Simulation summary

r2SCAN molecular dynamics predicts that the recoil ejection of Ir from the surface of clean Ir(100) surface (kick along the outward normal to the Ir atom, which has 8 Ir-Ir bonds to the surface and is outermost, 1.18 nm² cell at 0 K) (remark: not checked against measurements) has an est. post-escape outward K.E. of Ir (recoil energy 9.032 eV) of 0.50 eV and an est. post-escape outward K.E. of Ir (recoil energy 11.46 eV) of 2.96 eV.